First-principles data

Q: What does HSE06, with r2SCAN's spin-orbit correction give for AlYSe3 (space group Pnma) (wavelength: 193, thickness: 2000, diameter: 80, bias: 5, gap: HSE06, bands: semilocal)?
A: The theoretical photodiode band gap is 1.35 eV.

Task: estimate the HSE06, with r2SCAN's spin-orbit correction result for ordered Mg0.2Zn0.8Te (space group P3m1).
Answer: theoretical photodiode band gap 1.96 eV

Task: estimate the HSE06, with r2SCAN's spin-orbit correction result for stannite ZnCu2SiTe4 (space group I-42m).
Answer: theoretical photodiode band gap 0.86 eV

Task: estimate the HSE06, with r2SCAN's spin-orbit correction result for LiGe2N3 (space group Cmc21).
Answer: theoretical photodiode band gap 4.43 eV